isolated slab with 5 metal-atom layers built from bulk P42/nmc ZrO<sub>2</sub> in the (101) orientation, indices for (a, b, c) = (3.6, 3.6, 5.2) Å, 4 H<sub>2</sub>O(ads) per 45 Å² on each side
functional: r2SCAN+rVV10
remark: not checked against measurements
mean cation Bader charge in cation layer 1 (counted from the surface, mean of both faces): 2.69 e
mean cation Bader charge in cation layer 2 (counted from the surface, mean of both faces): 2.69 e
mean cation Bader charge in cation layer 3 (counted from the surface, mean of both faces): 2.69 e

a free-standing (100) film of 6 cation layers cut from rutile (P42/mnm) TiO2, 2×2 cell, with 3 H2O taken up on each face per 54 Å² cell
functional: r2SCAN+rVV10
remark: not checked against measurements
mean cation Bader charge in cation layer 1 (counted from the surface, mean of both faces): 2.31 e
mean cation Bader charge in cation layer 2 (counted from the surface, mean of both faces): 2.36 e
mean cation Bader charge in cation layer 3 (counted from the surface, mean of both faces): 2.36 e

isolated slab with 8 metal-atom layers built from bulk P42/nmc HfO<sub>2</sub> in the (001) orientation, orientation given for a 3.6 × 3.6 × 5.2 Å bulk cell, top and bottom each with 2 × (O exchanged for 2 F) per 25 Å²
functional: r2SCAN+rVV10
remark: not checked against measurements; the film left that phase as it relaxed, and what it became depends on the search
mean cation Bader charge in cation layer 1 (counted from the surface, mean of both faces): 2.78 e
mean cation Bader charge in cation layer 2 (counted from the surface, mean of both faces): 2.66 e
mean cation Bader charge in cation layer 3 (counted from the surface, mean of both faces): 2.68 e
mean cation Bader charge in cation layer 4 (counted from the surface, mean of both faces): 2.67 e

a free-standing (111) film of 5 cation layers cut from polar orthorhombic (Pca21) Hf0.5Zr0.5O2, polar axis c, Hf and Zr in alternate planes, with 4 × (O added as a peroxide) on each face per 45 Å² cell
functional: r2SCAN+rVV10
remark: not checked against measurements
mean cation Bader charge in cation layer 1 (counted from the polarization's positive face): 2.63 e
mean cation Bader charge in cation layer 2 (counted from the polarization's positive face): 2.67 e
mean cation Bader charge in cation layer 3 (counted from the polarization's positive face): 2.67 e
mean cation Bader charge in cation layer 4 (counted from the polarization's positive face): 2.67 e
mean cation Bader charge in cation layer 5 (counted from the polarization's positive face): 2.64 e

substrate-free film of 8 cation planes cut parallel to (100) from a halite-type MgO crystal (Fm-3m), 2×2 cell of area 35 Å², 1 O added to each side in a peroxo configuration
functional: r2SCAN+rVV10
remark: not checked against measurements
mean cation Bader charge in cation layer 1 (counted from the surface, mean of both faces): 1.68 e
mean cation Bader charge in cation layer 2 (counted from the surface, mean of both faces): 1.67 e
mean cation Bader charge in cation layer 3 (counted from the surface, mean of both faces): 1.67 e
mean cation Bader charge in cation layer 4 (counted from the surface, mean of both faces): 1.67 e

free-standing (01-12)-cut membrane of corundum-structured Ga<sub>2</sub>O<sub>3</sub> (R-3c) comprising 3 cationic layers, indexing cell: 5.0 × 5.0 × 13.4 Å, adsorbates: none
functional: r2SCAN+rVV10
remark: not checked against measurements
mean cation Bader charge in cation layer 1 (counted from the face with the higher vacuum level): 1.86 e
mean cation Bader charge in cation layer 2 (counted from the face with the higher vacuum level): 1.95 e
mean cation Bader charge in cation layer 3 (counted from the face with the higher vacuum level): 1.92 e

free-standing (10-10)-cut membrane of corundum-structured Al<sub>2</sub>O<sub>3</sub> (R-3c) comprising 12 cationic layers, indexing cell: 4.8 × 4.8 × 13.0 Å, adsorbates: none
functional: r2SCAN+rVV10
remark: not checked against measurements
mean cation Bader charge in cation layer 1 (counted from the surface, mean of both faces): 2.49 e
mean cation Bader charge in cation layer 2 (counted from the surface, mean of both faces): 2.51 e
mean cation Bader charge in cation layer 3 (counted from the surface, mean of both faces): 2.51 e
mean cation Bader charge in cation layer 4 (counted from the surface, mean of both faces): 2.52 e
mean cation Bader charge in cation layer 5 (counted from the surface, mean of both faces): 2.52 e
mean cation Bader charge in cation layer 6 (counted from the surface, mean of both faces): 2.52 e